When the (100) surface of HfFeGe (I4/mmm) (3.7 Å film) is calculated with PBEsol, the surface energy is 2.3 J/m².

We ran HSE06 on AgNiPt₂ (R3̄m) (remark: doubtful: it includes the strain energy of another functional's geometry) and found that its energy of formation is -0.2 eV per atom.

We ran TM on the neutral Zn vacancy (11-fold site) in Au₄SrZn₆ (P6̄m2) (33-atom supercell) and found that its density of states within about 0.4 eV of the Fermi level is 0.356 states/eV per atom.

When the (100) facet of Co₂Ge₂Zr (I4/mmm) (thickness t = 3.8 Å) is calculated with r²SCAN, the surface energy is 2.0 J/m².

We ran r²SCAN on Y2Pd4ZnSi3 (P-4m2) and found that its density of states within about 0.4 eV of the Fermi level is 0.486 states/eV per atom.

When substitutional I on the S site (site 3 of 4) in MoS₂Se₂Ti (Pm) (doped with 12.5% iodine) is calculated with HSE06, the density of states within about 0.4 eV of the Fermi level is 0.307 states/eV per atom.

When the (101) facet of Ru₅SnTi₄ (P4/mmm) (thickness t = 9.0 Å) is calculated with LDA, the calculated band gap is 0.0 eV.

When the neutral S vacancy (next to 4 Cd) in Cd₅PbS₃Se₃ (Cm) (36-atom supercell) is calculated with r²SCAN, the mean outward shift of the defect site's first shell of neighbours is -0.250 Å and the largest shift of a host atom is 0.844 Å.